Relaxed structures from a DFT study of the ligand transfer F* + B(CH3)3 → CH3* + BF(CH3)2, which hands CH3 to a top Al atom (originally bonded to 2 O and 2 F) on fluorinated α-Al2O3(0001), with 10.2 F per nm²

They can include metastable forms and reference structures, such as a clean host or a free molecule. Learned potentials proposed many of the starting structures, and made any amorphous part.

A slab (56 Al, 1 B, 3 C, 28 F, 9 H and 70 O atoms), relaxed in r2SCAN+rVV10 with the first 42 atoms held:
167
Lattice="12.5758 0 0 -6.2879 10.891 0 0 0 27.5" pbc="T T F"
F 8.126 1.446 6.001
F 3.639 3.002 6.001
F -0.848 4.56 6
F 7.23 6.113 6.001
F 2.74 7.672 6
F -1.755 9.225 6
F 6.331 10.783 6
Al 0.031 0.167 7.603
Al 8.114 1.724 7.604
Al 3.624 3.28 7.603
Al -0.867 4.836 7.604
Al 7.217 6.391 7.604
Al 2.726 7.947 7.604
Al -1.766 9.503 7.603
F 8.436 0.029 8.319
F 3.944 1.584 8.319
F -0.547 3.14 8.318
F 7.538 4.697 8.318
F 3.046 6.253 8.318
F -1.445 7.808 8.318
F 6.639 9.364 8.318
O 11.106 0.622 8.385
O 1.325 1.072 8.357
O 6.614 2.178 8.385
O 9.409 2.628 8.357
O 2.123 3.734 8.385
O 4.918 4.184 8.357
O -2.368 5.29 8.385
O 0.427 5.74 8.357
O 5.716 6.846 8.385
O -4.065 7.295 8.357
O 1.225 8.402 8.385
O 4.02 8.852 8.357
O -3.267 9.957 8.384
O -0.472 10.407 8.357
Al 5.508 1.033 9.221
Al 1.017 2.589 9.221
Al 9.102 4.145 9.221
Al 4.61 5.701 9.221
Al 0.118 7.257 9.221
Al -4.372 8.813 9.221
Al 3.712 10.369 9.221
Al 2.662 0.47 9.543
Al 10.746 2.025 9.543
Al 6.256 3.581 9.543
Al 1.764 5.137 9.542
Al -2.727 6.693 9.544
Al 5.358 8.25 9.543
Al 0.865 9.805 9.544
O 4.29 0.108 10.469
O 6.813 0.524 10.488
O 9.609 0.9 10.468
O -0.203 1.666 10.467
O 2.321 2.082 10.485
O 5.118 2.454 10.465
O 7.882 3.222 10.467
O 10.406 3.638 10.488
O 0.626 4.012 10.466
O 3.391 4.778 10.463
O 5.916 5.194 10.486
O 8.712 5.568 10.468
O -1.102 6.334 10.469
O 1.423 6.75 10.486
O 4.222 7.124 10.464
O 6.985 7.889 10.468
O -3.067 8.305 10.49
O -0.273 8.679 10.469
O 2.493 9.445 10.467
O 5.017 9.862 10.487
O -4.761 10.235 10.467
Al 0.015 0.01 11.295
Al 8.097 1.566 11.297
Al 3.608 3.122 11.292
Al -0.884 4.678 11.296
Al 7.202 6.233 11.298
Al 2.711 7.789 11.291
Al -1.783 9.345 11.302
Al 5.374 1.028 11.822
Al 0.883 2.586 11.819
Al 8.968 4.142 11.823
Al 4.48 5.698 11.817
Al -0.015 7.255 11.822
Al -4.504 8.809 11.823
Al 3.579 10.366 11.82
O 11.152 0.515 12.629
O 1.101 0.931 12.646
O 3.86 1.695 12.644
O 6.662 2.066 12.624
O 9.187 2.484 12.649
O 2.169 3.628 12.624
O 4.694 4.043 12.64
O -2.323 5.185 12.633
O 0.201 5.597 12.647
O 2.969 6.364 12.641
O 5.766 6.738 12.627
O 1.272 8.297 12.627
O 3.798 8.71 12.647
O -3.217 9.85 12.633
O 8.355 0.138 12.654
O -0.628 3.252 12.651
O 7.457 4.806 12.653
O 8.29 7.152 12.654
O -1.524 7.92 12.661
O 6.559 9.474 12.651
O -0.694 10.263 12.658
Al 2.726 0.572 13.581
Al 10.811 2.127 13.58
Al 6.315 3.677 13.581
Al 1.834 5.238 13.568
Al -2.663 6.796 13.587
Al 5.424 8.348 13.579
Al 0.933 9.904 13.582
Al 12.458 0.008 13.889
Al 7.964 1.558 13.891
Al 3.476 3.12 13.884
Al -1.017 4.674 13.892
Al 7.069 6.226 13.892
Al 2.582 7.786 13.881
Al -1.913 9.345 13.903
O 6.857 0.416 14.744
O 2.367 1.982 14.732
O 10.45 3.533 14.734
O 5.958 5.089 14.733
O 1.477 6.641 14.712
O -3.032 8.206 14.742
O 5.063 9.756 14.735
F 9.532 1.011 14.806
O -0.423 1.524 14.761
F 5.049 2.578 14.759
O 7.657 3.075 14.754
F 0.548 4.127 14.803
O 3.171 4.635 14.756
F 8.632 5.672 14.82
O -1.32 6.191 14.768
F 4.146 7.239 14.792
O 6.762 7.743 14.761
F -0.35 8.773 14.833
O 2.272 9.297 14.761
F -4.833 10.356 14.786
O -2.214 10.869 14.766
Al 5.362 0.887 15.532
Al 0.867 2.434 15.514
Al 8.947 3.97 15.521
Al 4.459 5.545 15.514
Al -0.01 7.077 15.515
Al -4.536 8.66 15.523
Al 3.562 10.206 15.518
H -1.951 9.414 16.979
F 5.365 1.387 17.083
F 0.846 2.707 17.119
F 8.911 4.144 17.137
F 4.443 5.853 17.112
F 0.136 7.198 17.137
F -4.652 9.017 17.109
F 3.527 10.472 17.123
H -2.761 6.903 17.172
H -0.482 9.785 17.943
C -1.512 9.418 17.983
C -2.606 6.923 18.257
H -2.349 5.914 18.584
H -2.066 10.173 18.553
H -3.587 7.152 18.692
B -1.601 8.034 18.73
H -0.323 6.858 20.096
C -0.815 7.834 20.068
H -0.077 8.606 20.292
H -1.535 7.816 20.897

A slab (56 Al, 1 B, 3 C, 28 F, 9 H and 70 O atoms), relaxed in r2SCAN+rVV10 with the first 42 atoms held:
167
Lattice="12.5758 0 0 -6.2879 10.891 0 0 0 27.5" pbc="T T F"
F 8.126 1.446 6.001
F 3.639 3.002 6.001
F -0.848 4.56 6
F 7.23 6.113 6.001
F 2.74 7.672 6
F -1.755 9.225 6
F 6.331 10.783 6
Al 0.031 0.167 7.603
Al 8.114 1.724 7.604
Al 3.624 3.28 7.603
Al -0.867 4.836 7.604
Al 7.217 6.391 7.604
Al 2.726 7.947 7.604
Al -1.766 9.503 7.603
F 8.436 0.029 8.319
F 3.944 1.584 8.319
F -0.547 3.14 8.318
F 7.538 4.697 8.318
F 3.046 6.253 8.318
F -1.445 7.808 8.318
F 6.639 9.364 8.318
O 11.106 0.622 8.385
O 1.325 1.072 8.357
O 6.614 2.178 8.385
O 9.409 2.628 8.357
O 2.123 3.734 8.385
O 4.918 4.184 8.357
O -2.368 5.29 8.385
O 0.427 5.74 8.357
O 5.716 6.846 8.385
O -4.065 7.295 8.357
O 1.225 8.402 8.385
O 4.02 8.852 8.357
O -3.267 9.957 8.384
O -0.472 10.407 8.357
Al 5.508 1.033 9.221
Al 1.017 2.589 9.221
Al 9.102 4.145 9.221
Al 4.61 5.701 9.221
Al 0.118 7.257 9.221
Al -4.372 8.813 9.221
Al 3.712 10.369 9.221
Al 2.662 0.47 9.541
Al 10.747 2.025 9.543
Al 6.256 3.581 9.542
Al 1.764 5.137 9.543
Al -2.727 6.693 9.541
Al 5.357 8.249 9.542
Al 0.866 9.805 9.543
O 4.29 0.11 10.465
O 6.814 0.527 10.49
O 9.61 0.9 10.47
O -0.203 1.666 10.468
O 2.322 2.082 10.487
O 5.121 2.456 10.467
O 7.883 3.22 10.47
O 10.406 3.636 10.488
O 0.626 4.011 10.467
O 3.391 4.778 10.467
O 5.915 5.194 10.486
O 8.712 5.566 10.465
O -1.101 6.333 10.467
O 1.424 6.749 10.488
O 4.22 7.124 10.467
O 6.983 7.89 10.465
O -3.067 8.304 10.484
O -0.271 8.679 10.466
O 2.492 9.447 10.469
O 5.016 9.862 10.489
O -4.763 10.235 10.465
Al 0.015 0.01 11.295
Al 8.1 1.566 11.302
Al 3.609 3.121 11.293
Al -0.885 4.678 11.297
Al 7.202 6.233 11.292
Al 2.709 7.79 11.295
Al -1.783 9.345 11.292
Al 5.379 1.03 11.82
Al 0.884 2.587 11.821
Al 8.969 4.14 11.822
Al 4.477 5.698 11.82
Al -0.015 7.253 11.821
Al -4.507 8.809 11.817
Al 3.579 10.368 11.824
O 11.152 0.518 12.635
O 1.101 0.929 12.646
O 3.868 1.696 12.644
O 6.664 2.071 12.635
O 2.171 3.628 12.626
O 4.697 4.042 12.649
O 7.455 4.807 12.645
O -2.319 5.18 12.627
O 0.204 5.596 12.65
O 5.761 6.74 12.626
O 8.286 7.155 12.641
O 1.27 8.294 12.629
O 3.796 8.71 12.65
O 6.559 9.476 12.649
O -3.22 9.848 12.62
O -0.693 10.263 12.647
O 8.355 0.141 12.659
O 9.188 2.485 12.658
O -0.627 3.25 12.657
O 2.966 6.363 12.651
O -1.527 7.916 12.65
Al 2.73 0.569 13.568
Al 10.814 2.127 13.588
Al 6.323 3.684 13.58
Al 1.83 5.237 13.579
Al -2.668 6.79 13.58
Al 5.423 8.352 13.577
Al 0.928 9.906 13.583
Al 12.461 0.009 13.892
Al 7.967 1.563 13.903
Al 3.48 3.118 13.886
Al -1.015 4.674 13.893
Al 7.067 6.233 13.883
Al 2.575 7.785 13.889
Al -1.917 9.336 13.883
O 6.85 0.424 14.743
O 2.373 1.973 14.718
O 10.448 3.536 14.744
O 5.962 5.091 14.732
O 1.468 6.643 14.734
O -3.026 8.2 14.731
O 5.063 9.757 14.73
O -2.226 10.852 14.745
F 9.533 1 14.824
O -0.415 1.526 14.77
F 5.045 2.569 14.806
O 7.667 3.087 14.768
F 0.549 4.123 14.809
O 3.171 4.633 14.759
F 8.643 5.691 14.763
O -1.322 6.19 14.762
F 4.141 7.237 14.807
O 6.762 7.746 14.758
F -0.351 8.792 14.804
O 2.266 9.3 14.761
F -4.841 10.347 14.802
Al 5.34 0.868 15.518
Al 0.887 2.429 15.519
Al 8.952 4.001 15.526
Al 4.461 5.541 15.515
Al -0.031 7.097 15.516
Al -4.524 8.653 15.516
Al 3.565 10.19 15.524
F 5.202 1.096 17.123
H 8.137 1.575 17.076
H 10.729 2.054 17.133
F 0.997 2.715 17.117
F 8.899 4.497 17.084
F 4.452 5.799 17.122
F -0.046 7.362 17.122
F -4.545 8.924 17.12
F 3.573 10.341 17.145
C 8.008 1.884 18.121
H 7.079 2.449 18.211
C 10.692 2.398 18.172
H -1.244 3.276 18.282
H 7.842 0.948 18.669
H 11.18 1.606 18.755
B 9.25 2.608 18.755
C 9.064 3.389 20.099
H 8.111 3.917 20.162
H 9.873 4.082 20.333
H 9.045 2.647 20.91

A slab (56 Al, 1 B, 3 C, 28 F, 9 H and 70 O atoms), relaxed in r2SCAN+rVV10 with the first 42 atoms held:
167
Lattice="12.5758 0 0 -6.2879 10.891 0 0 0 27.5" pbc="T T F"
F 8.126 1.446 6.001
F 3.639 3.002 6.001
F -0.848 4.56 6
F 7.23 6.113 6.001
F 2.74 7.672 6
F -1.755 9.225 6
F 6.331 10.783 6
Al 0.031 0.167 7.603
Al 8.114 1.724 7.604
Al 3.624 3.28 7.603
Al -0.867 4.836 7.604
Al 7.217 6.391 7.604
Al 2.726 7.947 7.604
Al -1.766 9.503 7.603
F 8.436 0.029 8.319
F 3.944 1.584 8.319
F -0.547 3.14 8.318
F 7.538 4.697 8.318
F 3.046 6.253 8.318
F -1.445 7.808 8.318
F 6.639 9.364 8.318
O 11.106 0.622 8.385
O 1.325 1.072 8.357
O 6.614 2.178 8.385
O 9.409 2.628 8.357
O 2.123 3.734 8.385
O 4.918 4.184 8.357
O -2.368 5.29 8.385
O 0.427 5.74 8.357
O 5.716 6.846 8.385
O -4.065 7.295 8.357
O 1.225 8.402 8.385
O 4.02 8.852 8.357
O -3.267 9.957 8.384
O -0.472 10.407 8.357
Al 5.508 1.033 9.221
Al 1.017 2.589 9.221
Al 9.102 4.145 9.221
Al 4.61 5.701 9.221
Al 0.118 7.257 9.221
Al -4.372 8.813 9.221
Al 3.712 10.369 9.221
Al 2.663 0.47 9.543
Al 10.746 2.025 9.544
Al 6.256 3.582 9.542
Al 1.764 5.138 9.541
Al -2.728 6.693 9.543
Al 5.358 8.249 9.543
Al 0.866 9.805 9.543
O 4.29 0.106 10.47
O 6.813 0.523 10.488
O 9.608 0.899 10.47
O -0.203 1.665 10.468
O 2.321 2.083 10.484
O 5.12 2.454 10.463
O 7.882 3.222 10.467
O 10.406 3.637 10.487
O 0.626 4.012 10.465
O 3.389 4.78 10.461
O 5.916 5.196 10.485
O 8.711 5.568 10.467
O -1.101 6.334 10.467
O 1.423 6.75 10.487
O 4.221 7.125 10.466
O 6.985 7.89 10.469
O -3.068 8.306 10.491
O -0.271 8.68 10.469
O 2.492 9.446 10.469
O 5.017 9.861 10.488
O -4.761 10.235 10.469
Al 0.015 0.01 11.296
Al 8.095 1.567 11.299
Al 3.609 3.124 11.289
Al -0.885 4.677 11.293
Al 7.201 6.233 11.297
Al 2.71 7.789 11.294
Al -1.78 9.343 11.3
Al 5.375 1.03 11.822
Al 0.885 2.585 11.819
Al 8.964 4.14 11.823
Al 4.479 5.7 11.816
Al -0.012 7.254 11.821
Al -4.503 8.81 11.823
Al 3.577 10.366 11.822
O 11.152 0.513 12.632
O 1.102 0.929 12.649
O 3.856 1.692 12.632
O 6.671 2.065 12.62
O 2.169 3.627 12.625
O 4.692 4.049 12.629
O -2.323 5.18 12.625
O 0.204 5.596 12.647
O 2.968 6.365 12.644
O 5.765 6.74 12.629
O 1.272 8.296 12.63
O -3.216 9.851 12.639
O 8.355 0.137 12.663
O 9.188 2.483 12.65
O -0.626 3.249 12.65
O 7.453 4.804 12.655
O 8.29 7.153 12.652
O -1.523 7.921 12.653
O 3.797 8.711 12.652
O 6.561 9.474 12.655
O -0.693 10.266 12.663
Al 2.735 0.576 13.578
Al 10.812 2.125 13.579
Al 6.305 3.671 13.589
Al 1.836 5.234 13.57
Al -2.661 6.794 13.576
Al 5.423 8.347 13.583
Al 0.931 9.906 13.589
Al 12.461 0.007 13.891
Al 7.961 1.563 13.896
Al 3.486 3.118 13.88
Al -1.017 4.668 13.885
Al 7.068 6.224 13.891
Al 2.581 7.785 13.885
Al -1.908 9.347 13.9
O 2.374 1.98 14.728
F 5.071 2.579 14.682
O 10.453 3.531 14.733
O 5.958 5.091 14.736
O 1.477 6.638 14.722
O -3.016 8.201 14.738
O 5.064 9.757 14.741
O 6.856 0.426 14.763
F 9.534 1.011 14.809
O -0.42 1.522 14.762
O 7.666 3.08 14.762
F 0.549 4.124 14.808
O 3.172 4.631 14.755
F 8.635 5.681 14.807
O -1.327 6.183 14.753
F 4.146 7.237 14.798
O 6.766 7.744 14.766
F -0.343 8.762 14.815
O 2.268 9.296 14.769
F -4.838 10.349 14.808
O -2.21 10.868 14.779
Al 0.875 2.43 15.513
Al 8.954 3.986 15.516
Al 4.459 5.535 15.519
Al -0.023 7.062 15.508
Al -4.519 8.655 15.511
Al 3.561 10.209 15.515
Al 5.364 0.853 15.598
F 5.22 1.755 16.978
H 0.147 10.152 16.972
F 0.863 2.67 17.123
F 8.943 4.248 17.123
F 4.435 5.84 17.119
F 0.002 7.151 17.135
F -4.497 8.941 17.117
H -1.66 9.876 17.069
F 3.505 10.473 17.122
C -0.735 10.068 17.631
H -0.547 9.115 18.138
H 7.621 0.879 18.649
B 5.438 0.32 18.725
H 3.188 0.346 18.758
C 6.754 0.931 19.312
C 4.046 0.576 19.394
H 6.628 1.962 19.647
H 3.938 1.59 19.783
H 7.021 0.355 20.207
H -2.322 10.8 20.263

A slab (56 Al, 1 C, 27 F, 3 H and 70 O atoms), relaxed in r2SCAN+rVV10 with the first 42 atoms held:
157
Lattice="12.5758 0 0 -6.2879 10.891 0 0 0 27.5" pbc="T T F"
F 8.126 1.446 6.001
F 3.639 3.002 6.001
F -0.848 4.56 6
F 7.23 6.113 6.001
F 2.74 7.672 6
F -1.755 9.225 6
F 6.331 10.783 6
Al 0.031 0.167 7.603
Al 8.114 1.724 7.604
Al 3.624 3.28 7.603
Al -0.867 4.836 7.604
Al 7.217 6.391 7.604
Al 2.726 7.947 7.604
Al -1.766 9.503 7.603
F 8.436 0.029 8.319
F 3.944 1.584 8.319
F -0.547 3.14 8.318
F 7.538 4.697 8.318
F 3.046 6.253 8.318
F -1.445 7.808 8.318
F 6.639 9.364 8.318
O 11.106 0.622 8.385
O 1.325 1.072 8.357
O 6.614 2.178 8.385
O 9.409 2.628 8.357
O 2.123 3.734 8.385
O 4.918 4.184 8.357
O -2.368 5.29 8.385
O 0.427 5.74 8.357
O 5.716 6.846 8.385
O -4.065 7.295 8.357
O 1.225 8.402 8.385
O 4.02 8.852 8.357
O -3.267 9.957 8.384
O -0.472 10.407 8.357
Al 5.508 1.033 9.221
Al 1.017 2.589 9.221
Al 9.102 4.145 9.221
Al 4.61 5.701 9.221
Al 0.118 7.257 9.221
Al -4.372 8.813 9.221
Al 3.712 10.369 9.221
Al 2.663 0.47 9.543
Al 10.746 2.025 9.544
Al 6.255 3.581 9.543
Al 1.764 5.137 9.543
Al -2.727 6.693 9.543
Al 5.357 8.249 9.544
Al 0.866 9.805 9.543
O 4.289 0.11 10.466
O 6.814 0.525 10.486
O 9.61 0.9 10.467
O -0.202 1.665 10.468
O 2.321 2.082 10.487
O 5.118 2.456 10.466
O 7.882 3.222 10.466
O 10.406 3.637 10.487
O 0.627 4.011 10.466
O 3.39 4.779 10.467
O 5.915 5.194 10.487
O 8.712 5.567 10.467
O -1.101 6.333 10.467
O 1.424 6.749 10.488
O 4.22 7.124 10.468
O 6.984 7.889 10.468
O -3.067 8.305 10.487
O -0.271 8.678 10.466
O 2.493 9.445 10.468
O 5.017 9.861 10.489
O -4.763 10.235 10.467
Al 0.015 0.01 11.297
Al 8.098 1.566 11.297
Al 3.608 3.122 11.295
Al -0.884 4.677 11.294
Al 7.201 6.232 11.296
Al 2.709 7.79 11.297
Al -1.781 9.346 11.295
Al 5.375 1.03 11.823
Al 0.886 2.585 11.821
Al 8.966 4.141 11.821
Al 4.477 5.698 11.82
Al -0.013 7.254 11.82
Al -4.505 8.81 11.821
Al 3.579 10.366 11.821
O 11.153 0.514 12.63
O 3.863 1.698 12.645
O 6.663 2.072 12.623
O 9.186 2.486 12.649
O 2.169 3.627 12.629
O 4.694 4.045 12.645
O -2.322 5.182 12.628
O 0.204 5.597 12.65
O 5.762 6.74 12.629
O 8.288 7.152 12.649
O -1.524 7.918 12.65
O 1.272 8.294 12.63
O -3.221 9.849 12.627
O -0.695 10.262 12.644
O 8.357 0.139 12.65
O 1.103 0.929 12.652
O -0.627 3.25 12.652
O 7.455 4.805 12.653
O 2.967 6.364 12.653
O 3.797 8.709 12.652
O 6.56 9.475 12.654
Al 2.737 0.571 13.582
Al 10.81 2.126 13.578
Al 6.312 3.676 13.587
Al 1.831 5.237 13.578
Al -2.66 6.795 13.576
Al 5.423 8.35 13.58
Al 0.928 9.909 13.581
Al 12.461 0.007 13.892
Al 7.957 1.559 13.891
Al 3.482 3.116 13.89
Al -1.016 4.673 13.888
Al 7.068 6.227 13.888
Al 2.576 7.786 13.891
Al -1.913 9.347 13.889
O 6.852 0.419 14.729
O 2.368 1.979 14.732
O 10.453 3.533 14.736
O 5.96 5.091 14.735
O 1.468 6.644 14.736
O -3.02 8.2 14.731
O 5.062 9.758 14.737
F 9.533 1.016 14.799
O -0.425 1.522 14.764
F 5.047 2.583 14.782
O 7.661 3.077 14.763
F 0.547 4.125 14.808
O 3.167 4.634 14.761
F 8.633 5.68 14.806
O -1.324 6.188 14.761
F 4.14 7.235 14.814
O 6.762 7.744 14.762
F -0.349 8.791 14.804
O 2.271 9.3 14.765
F -4.842 10.344 14.816
O -2.217 10.861 14.755
Al 0.869 2.432 15.51
Al 8.951 3.986 15.512
Al 4.459 5.539 15.513
Al -0.034 7.099 15.512
Al -4.519 8.648 15.514
Al 3.559 10.217 15.511
Al 5.362 0.854 15.591
F 0.875 2.688 17.119
F 8.923 4.248 17.12
F 4.451 5.771 17.126
F -0.062 7.371 17.118
F -4.519 8.888 17.125
F 3.529 10.513 17.113
C 5.333 1.152 17.479
H 4.39 1.601 17.804
H 6.141 1.813 17.802
H 5.445 0.217 18.034

A molecule (1 B, 2 C, 1 F and 6 H atoms), relaxed in r2SCAN+rVV10:
10
pbc="F F F"
F -0.214 -1.069 -1.559
B -0.064 -0.316 -0.462
C -1.144 0.774 -0.177
H -2.083 0.599 -0.701
H -1.339 0.902 0.889
H -0.754 1.739 -0.525
C 1.18 -0.593 0.44
H 0.861 -1.229 1.276
H 1.98 -1.122 -0.078
H 1.577 0.315 0.897

A slab (56 Al, 1 B, 3 C, 28 F, 9 H and 70 O atoms), relaxed in r2SCAN+rVV10 with the first 42 atoms held:
167
Lattice="12.5758 0 0 -6.2879 10.891 0 0 0 27.5" pbc="T T F"
F 8.126 1.446 6.001
F 3.639 3.002 6.001
F -0.848 4.56 6
F 7.23 6.113 6.001
F 2.74 7.672 6
F -1.755 9.225 6
F 6.331 10.783 6
Al 0.031 0.167 7.603
Al 8.114 1.724 7.604
Al 3.624 3.28 7.603
Al -0.867 4.836 7.604
Al 7.217 6.391 7.604
Al 2.726 7.947 7.604
Al -1.766 9.503 7.603
F 8.436 0.029 8.319
F 3.944 1.584 8.319
F -0.547 3.14 8.318
F 7.538 4.697 8.318
F 3.046 6.253 8.318
F -1.445 7.808 8.318
F 6.639 9.364 8.318
O 11.106 0.622 8.385
O 1.325 1.072 8.357
O 6.614 2.178 8.385
O 9.409 2.628 8.357
O 2.123 3.734 8.385
O 4.918 4.184 8.357
O -2.368 5.29 8.385
O 0.427 5.74 8.357
O 5.716 6.846 8.385
O -4.065 7.295 8.357
O 1.225 8.402 8.385
O 4.02 8.852 8.357
O -3.267 9.957 8.384
O -0.472 10.407 8.357
Al 5.508 1.033 9.221
Al 1.017 2.589 9.221
Al 9.102 4.145 9.221
Al 4.61 5.701 9.221
Al 0.118 7.257 9.221
Al -4.372 8.813 9.221
Al 3.712 10.369 9.221
Al 2.662 0.47 9.542
Al 10.747 2.025 9.542
Al 6.256 3.581 9.542
Al 1.765 5.138 9.542
Al -2.728 6.693 9.543
Al 5.358 8.249 9.542
Al 0.866 9.805 9.541
O 4.288 0.11 10.467
O 6.813 0.526 10.487
O 9.611 0.901 10.468
O -0.203 1.665 10.471
O 2.32 2.082 10.488
O 5.119 2.456 10.466
O 7.883 3.222 10.468
O 10.407 3.637 10.489
O 0.627 4.012 10.468
O 3.391 4.777 10.466
O 5.916 5.192 10.486
O 8.712 5.567 10.469
O -1.102 6.333 10.469
O 1.422 6.75 10.486
O 4.221 7.124 10.464
O 6.985 7.891 10.468
O -3.067 8.305 10.488
O -0.271 8.679 10.466
O 2.492 9.446 10.465
O 5.017 9.862 10.488
O -4.763 10.235 10.469
Al 0.014 0.008 11.298
Al 8.098 1.566 11.296
Al 3.609 3.122 11.294
Al -0.884 4.678 11.294
Al 7.198 6.234 11.296
Al 2.71 7.79 11.293
Al -1.782 9.345 11.293
Al 5.377 1.031 11.822
Al 0.886 2.585 11.821
Al 8.966 4.141 11.822
Al 4.479 5.7 11.821
Al -0.011 7.255 11.819
Al -4.51 8.81 11.823
Al 3.58 10.365 11.819
O 11.153 0.515 12.633
O 3.862 1.7 12.643
O 6.665 2.072 12.624
O 2.169 3.628 12.63
O -2.322 5.181 12.632
O 2.96 6.364 12.633
O 5.772 6.738 12.619
O 1.272 8.293 12.63
O 3.796 8.714 12.642
O -3.222 9.849 12.628
O -0.694 10.262 12.645
O 8.359 0.139 12.651
O 1.103 0.928 12.655
O 9.188 2.486 12.654
O -0.625 3.25 12.656
O 4.695 4.048 12.651
O 7.458 4.804 12.659
O 0.203 5.597 12.651
O 8.292 7.153 12.652
O -1.522 7.919 12.653
O 6.555 9.47 12.66
Al 2.738 0.574 13.577
Al 10.811 2.124 13.58
Al 6.314 3.678 13.59
Al 1.837 5.244 13.568
Al -2.659 6.797 13.576
Al 5.408 8.334 13.596
Al 0.934 9.904 13.577
Al 12.458 0 13.892
Al 7.959 1.556 13.89
Al 3.48 3.123 13.889
Al -1.014 4.674 13.889
Al 7.066 6.233 13.886
Al 2.594 7.779 13.888
Al -1.911 9.349 13.887
O 6.856 0.415 14.728
O 2.373 1.98 14.734
O 10.454 3.534 14.741
O 5.971 5.102 14.745
O 1.473 6.644 14.73
F 4.166 7.228 14.73
O -3.015 8.202 14.736
O 5.062 9.757 14.744
F 9.532 1.011 14.812
O -0.424 1.519 14.769
F 5.052 2.575 14.77
O 7.659 3.072 14.766
F 0.544 4.124 14.816
O 3.16 4.647 14.756
F 8.637 5.682 14.811
O -1.322 6.188 14.765
O 6.77 7.746 14.766
F -0.35 8.791 14.814
O 2.271 9.293 14.763
F -4.842 10.349 14.82
O -2.217 10.862 14.755
Al 0.871 2.433 15.504
Al 8.948 3.988 15.503
Al -0.026 7.1 15.502
Al -4.517 8.656 15.507
Al 3.557 10.204 15.513
Al 5.365 0.856 15.582
Al 4.48 5.425 15.607
F 4.662 4.19 16.955
F 4.339 6.409 17.043
F 0.895 2.697 17.116
F 8.893 4.239 17.117
F -0.019 7.342 17.118
F -4.529 8.891 17.124
F 3.522 10.455 17.126
C 5.356 1.099 17.481
H 4.391 1.47 17.834
H 6.121 1.813 17.799
H 5.554 0.159 18.002
H 2.31 4.866 18.146
H 6.724 5.503 18.148
B 4.522 5.144 18.167
C 3.139 4.955 18.852
C 5.901 5.358 18.853
H 3.142 4.043 19.456
H 6.155 4.487 19.464
H 2.92 5.784 19.528
H 5.875 6.22 19.523
